r2SCAN with semicore states predicts that an O atom (bonded to 2 Ga at 1.82 to 1.85 Å) in amorphous InGaZnO4 (cooled at 270 K/ps) (defect-free, quenched sample 6) (remark: such values missed their lab check; a learned potential made the glass; the sign means little, as η is near 1) has a quadrupole coupling C_Q of ¹⁷O of 4.64 MHz.